First-principles data

Q: What does HSE06 + spin-orbit coupling give for p-type transport in Y3CuSiS7 (P6_3, no. 173)?
A: The thermopower at 900 K for a doping level of 1e+18 cm⁻³ is 724 uV/K, the thermopower at 900 K for a doping level of 1e+19 cm⁻³ is 525 uV/K, the thermopower at 900 K for a doping level of 1e+20 cm⁻³ is 328 uV/K and the thermopower at 900 K for a doping level of 1e+21 cm⁻³ is 140 uV/K.

Task: estimate the HSE06 result for C10H16Li4N2O10 (P-1, no. 2).
Answer: high-frequency dielectric constant ε∞ 2.41, refractive index n 1.55, optical birefringence 0.097, normal-incidence reflectance below the band gap 0.047 and clamped-ion polarisability 26.7 Å³ per formula unit

Q: What does HSE06 give for the tantalum 4f7/2 core state in thoreaulite (SnTa2O6)?
A: The EB referred to the valence-band maximum (VBM) is 24.38 eV.

Q: What does r2SCAN+U give for Ca2NiTiO6 (R-3, no. 148)?
A: The ε(0) is 49.